Computed values

| crystal | space group | functional | formation energy [eV/atom] |
|---|---|---|---|
| HgPb$_4$SeTe$_4$ | I4/mmm | WC | -0.3 |